First-principles data

According to r²SCAN, Sr₂Cu [Pnnm] has a computed band gap E_g of 0.00 eV.

According to HSE, Si₂GeSn [P4̄m2] has a computed band gap E_g of 0.80 eV.

According to r²SCAN, Ba₃SrSSe₃ [Pmmm] has an orientationally averaged electronic relative permittivity ε_r,∞ of 4.657 and a n_avg (long-wavelength limit, mean over directions) of 2.158.

At the DFT-LDA level, SrCaNBr [P3̄m1] shows an electron band mass of 0.69 m₀.